Computed values

C5 Nb1 Ta4 (space group C2/m, No. 12) by PET-OMAD-S (machine-learned potential) (remark: without LO-TO splitting) → highest optical phonon frequency at Γ 671 cm-1
ScInGaN3 (space group P3m1) by DFT-PBEsol (remark: without LO-TO splitting) → highest optical phonon frequency at Γ 617 cm-1
O6 Sn5 Zn1 (space group Pm, No. 6) by SevenNet-l3i5+D3(BJ) (machine-learned potential) (remark: without LO-TO splitting) → highest optical phonon frequency at Γ 478 cm-1
CoCu2 (space group I4/mmm) by PET-OMat-S (machine-learned potential) (remark: without LO-TO splitting) → highest optical phonon frequency at Γ 241 cm-1
Cd3 Se2 Te2 Zn1 (space group Cm, No. 8) by PET-OMat-S (machine-learned potential) (remark: without LO-TO splitting) → highest optical phonon frequency at Γ 189 cm-1
Cu2 In1 Sb1 (space group P$\bar{6}$m2, No. 187) by DFT-PBE (remark: without LO-TO splitting) → highest optical phonon frequency at Γ 215 cm-1
Sc2InGaO6 (space group P-3m1) by MACE-MPA-0 (machine-learned potential) (remark: without LO-TO splitting) → highest optical phonon frequency at Γ 588 cm-1
Al2 C2 Ti1 V3 (space group P3m1, No. 156) by PET-OMat-S (machine-learned potential) (remark: without LO-TO splitting) → highest optical phonon frequency at Γ 688 cm-1
Al1 C2 V1 (space group P6$_{3}$mc, No. 186) by DFT-PBEsol (remark: without LO-TO splitting) → highest optical phonon frequency at Γ 846 cm-1
Al2 N5 Sc3 (space group C2/m, No. 12) by DFT-PBE (remark: without LO-TO splitting) → highest optical phonon frequency at Γ 629 cm-1
Cr2CO (space group P-6m2) by PET-MAD-S 1.6 (machine-learned potential) (remark: without LO-TO splitting) → highest optical phonon frequency at Γ 617 cm-1
Si2 Ta1 Ti1 (space group Immm, No. 71) by PET-MAD-S 1.6 (machine-learned potential) (remark: without LO-TO splitting) → highest optical phonon frequency at Γ 387 cm-1
Cs1 F6 Rb1 Ti1 (space group P3m1, No. 156) by PET-MAD-S 1.6+D3(BJ) (machine-learned potential) (remark: without LO-TO splitting) → highest optical phonon frequency at Γ 578 cm-1
In6 S1 Se3 Te2 (space group Cm, No. 8) by PET-OMAD-S+D3(BJ) (machine-learned potential) (remark: without LO-TO splitting) → highest optical phonon frequency at Γ 284 cm-1
Co1 Mn1 Se1 Te1 (space group P3m1, No. 156) by MACE-MPA-0 (machine-learned potential) (remark: without LO-TO splitting) → highest optical phonon frequency at Γ 174 cm-1
Hg2 S1 Se1 (space group P3m1, No. 156) by PET-MAD-S 1.6 (machine-learned potential) (remark: without LO-TO splitting) → highest optical phonon frequency at Γ 238 cm-1
Cd3 Hg2 Se1 Te4 (space group I$\bar{4}$m2, No. 119) by DFT-PBE (remark: without LO-TO splitting) → highest optical phonon frequency at Γ 157 cm-1
TiVMnCo (space group P4mm) by DFT-PBE (remark: without LO-TO splitting) → highest optical phonon frequency at Γ 353 cm-1
N1 Nb1 Ta1 (space group P4/nmm, No. 129) by PET-MAD-S 1.6 (machine-learned potential) (remark: without LO-TO splitting) → highest optical phonon frequency at Γ 609 cm-1
In3Se2S (space group Cm) by PET-MAD-S 1.6+D3(BJ) (machine-learned potential) (remark: without LO-TO splitting) → highest optical phonon frequency at Γ 305 cm-1
In4AlAs5 (space group R3m) by PET-OMAD-S (machine-learned potential) (remark: without LO-TO splitting) → highest optical phonon frequency at Γ 347 cm-1
Al1 As1 Ga1 Sb1 (space group R3m, No. 160) by MACE-MPA-0 (machine-learned potential) (remark: without LO-TO splitting) → highest optical phonon frequency at Γ 305 cm-1
Co2 Fe3 Pt1 (space group P4/mmm, No. 123) by SevenNet-0 (machine-learned potential) (remark: without LO-TO splitting) → highest optical phonon frequency at Γ 270 cm-1
Au1 Cu1 Sn2 (space group P$\bar{3}$m1, No. 164) by PET-MAD-S 1.6 (machine-learned potential) (remark: without LO-TO splitting) → highest optical phonon frequency at Γ 204 cm-1